SrIr2In9 [P6/mmm], neutral In vacancy (10-fold site), calculated in a cell of 36 atoms by r²SCAN → average outward relaxation of the first-neighbor shell around the defect -0.124 Å, max. displacement of host atoms 0.383 Å